{"formula": "ordered InTe0.25Se0.25S0.5", "sg": "P3m1", "case": "P3m1 chemical order, 25% hetero-pairs", "xc": "HSE06@PBE", "theoretical energy band gap [eV]": 0.7}
{"formula": "SnHfSe2S2", "case": "sheet, uniaxial strain ε_yy = -0.8%, y in-plane and ⊥ shortest lattice vector", "xc": "LDA (VWN)", "theoretical energy band gap [eV]": 0.0}
{"formula": "ordered Ga1.5Al0.5NAs", "sg": "P3m1", "case": "at a pressure of 5 GPa", "xc": "r2SCAN+D3(BJ)", "theoretical energy band gap [eV]": 0.0}
{"formula": "ordered MoS0.5Se1.5", "sg": "P3m1", "xc": "PBE+D3(BJ)", "theoretical energy band gap [eV]": 0.7}